* amorphous InGaZnO4, Zn atom (bonded to 5 O; 2.86 Å from the defect) at interstitial H (charge -1; as a hydroxyl; nearest metals Ga at 2.4 Å, Ga at 2.6 Å, Zn at 2.9 Å, In at 2.9 Å and Zn at 3.0 Å): r²SCAN (remark: not checked against measurements; a learned potential made the glass; it may ionize in a larger cell; metals trap two of the electrons, and in HSE06 such forms are almost never as stable as charge +1; includes a lasting rearrangement of the glass; without the cell's charged background, about 0.2 eV higher per unit of positive charge; with the core hole its sign may differ) initial-state Zn 1s binding-energy shift (relative to its element's mean in the defect-free film) -0.07 eV, initial-state Zn 1s binding-energy shift (relative to the same atom without the defect) 0.09 eV
* amorphous indium-zinc oxide (1:3 In:Zn), Zn atom (bonded to 4 O; 3.96 Å from the defect) at interstitial H (charge -1; as H on metal; nearest metals Zn at 1.7 Å, Zn at 1.8 Å, Zn at 2.5 Å, Zn at 2.6 Å and Zn at 3.0 Å): r²SCAN (remark: not checked against measurements; a learned potential made the glass; usually not the lowest form at this charge; includes a lasting rearrangement of the glass; without the cell's charged background, about 0.2 eV higher per unit of positive charge; with the core hole its sign may differ) initial-state Zn 1s binding-energy shift (relative to its element's mean in the defect-free film) -0.01 eV, initial-state Zn 1s binding-energy shift (relative to the same atom without the defect) 0.07 eV
* amorphous In-Ga-Zn oxide (In:Ga:Zn = 1:3:6), Zn atom (bonded to 5 O; 3.30 Å from the defect) at an O vacancy holding two H (charge +2; as one H on metal and a hydroxyl; the missing O was bonded to 1 In, 1 Ga and 1 Zn; nearest metals Ga at 2.1 Å, Zn at 2.5 Å, In at 2.7 Å, Zn at 3.3 Å and Ga at 3.5 Å): r²SCAN (remark: not checked against measurements; a learned potential made the glass; without the cell's charged background, about 0.2 eV higher per unit of positive charge; with the core hole its sign may differ) initial-state Zn 1s binding-energy shift (relative to its element's mean in the defect-free film) 0.01 eV, initial-state Zn 1s binding-energy shift (relative to the same atom without the defect) -0.09 eV